First-principles data

compound & space group & method & result \\
\hline
LaHg$_3$ & P6$_3$/mmc & DFT-r2SCAN & enthalpy of formation -0.51 eV atom⁻¹ \\
Ni$_3$Co$_3$S$_8$ & R$\bar{3}$m & DFT-r2SCAN & worst-axis resistivity scaling figure of merit ρ$_0$ × λ 19.7 ×10⁻¹⁶ Ω m² \\
Bi$_3$MgZn$_2$O$_8$ & P$\bar{1}$ & DFT-r2SCAN & DOS at E$_F$ with SOC 0.20 per eV per atom \\
Ba$_3$PtAs$_4$ & Immm & r2SCAN+rVV10 & N(E$_F$) 0.23 per eV per atom \\